Calculated properties

With HSE06, we obtain for an Er substitutional on Mo in 2H-molybdenum diselenide a nearest-neighbour distance d_NN of Er (neighbour: Se), charge 0 of 2.69 Å, an off-centre displacement of the Er atom at charge 0 of 0.01 Å, a nearest-neighbour distance d_NN of Er (neighbour: Se), charge -1 of 2.68 Å, an off-centre displacement of the Er atom at charge -1 of 0.01 Å, a nearest-neighbour distance d_NN of Er (neighbour: Se), charge -2 of 2.68 Å and an off-centre displacement of the Er atom at charge -2 of 0.03 Å.
Calculations on a parallel heterobilayer of CdCl2 on SnSe2 with AbC BcA stacking (stacking notation starts at the bottom, capitals mark anions, common in-plane lattice imposed on the layers) with r²SCAN+rVV10 (remark: not checked against measurements) yield a stacking energy relative to AbC AbC of 0.45 meV per unit cell, a van der Waals gap (distance between facing atomic planes) of 3.142 Å, a potential step (top vacuum minus bottom vacuum) of 53.7 mV, an interlayer shear mode of rigid layers of 14.6 1/cm, a wavenumber of the rigid-layer breathing mode of 28.7 1/cm and an electron transfer between the layers (positive when the upper layer gains electrons) of -1.66 ×10¹² cm⁻².
Calculations on non-polar orthorhombic (Pbcn) HfO2 with La on 3.12% of the cation sites and V on 3.12% of the cation sites (stress-free, one quasi-random Hf30LaVO64 cell) with PBEsol (remark: not checked against measurements) yield a shortest lattice parameter of the pseudocubic cell of 4.923 Å, a pseudocubic lattice parameter b_pc, with a_pc ≤ b_pc ≤ c_pc of 5.192 Å and a longest pseudocubic lattice parameter of 5.702 Å.
With rev-vdW-DF2, we obtain for the band of the symmetric Mo-O stretch of O bonded to C and two Mo (mixed with the symmetric Mo-C stretch of C bonded to three Mo, O and W; one mode per cell) at the reacting site after the step W(CO)6 → W(CO)5* + CO* on Mo(110) (clean) (slab model with a cell area of 1.1 nm²) (remark: such values missed their lab check in r2SCAN+rVV10; the product may have lower forms) a harmonic frequency of 395 1/cm.
Calculations on randomly distributed substitutional Mg on Al sites in rhodium aluminide [Pm-3m] (50% of Al sites, equivalent to 25.0 per 100 total lattice sites) with PBEsol yield a calculated density of 7.75 g cm⁻³ and a volumetric strain with respect to the ideal crystal with an equal number of sites (error bar of at least 0.5 percentage points) of 5.1 %.
With HISS, we obtain for Co on Ga's site in zinc-blende GaP [F-43m] (net spin 2 μB at charge 0 and 3 μB at charge -1) (remark: depends on the cell's size; from an extrapolated curve; such barriers missed their lab check, and real ones can be far lower) a height of the crossing point above the initial-state minimum in the configuration coordinate diagram, hole capture at q = -1 of 0.04 eV and a Marcus barrier for hole capture in charge state -1 of 0.03 eV.
Calculations on Cl migration by the interstitial mechanism in ZrSi2 [Cmcm] (at rest Cl takes a site of Si and pushes that atom out, in the slowest direction, along [010]) with r²SCAN + harmonic transition-state theory (remark: not checked against measurements; one saddle of the network is mostly a move of host atoms, with an assumed prefactor; most of the impurity would be trapped at vacancies, so a measured diffusivity would be lower; reaching this path from the most stable site may cost more) yield a log10 of the diffusion coefficient in m²/s at 100 °C of -40.6, a log10 of the diffusion coefficient in m²/s at 400 °C of -25.7, a log10 of the diffusion coefficient in m²/s at 800 °C of -18.9, an apparent activation energy of the diffusion coefficient at 400 °C of 2.46 eV and a log10 D_0 (D_0 in m²/s, T = 400 °C) of -7.3.
With RPBE//r²SCAN+rVV10, we obtain for the etch step *Sn + *OH + HBr(g) → *Sn-Br + H2O(g) (HBr turning OH into H2O) on hydroxylated rutile SnO2(110), with 4.7 terminal OH and 4.7 bridging OH per nm² (lateral cell size: 1.29 nm²) (remark: not checked against measurements; a higher saddle may lie on the way; a lower path may exist; sensitive to the slab's thickness; the saddle covers only a later part of the step) a transition-state energy minus the sum of the isolated reactant energies of 0.58 eV.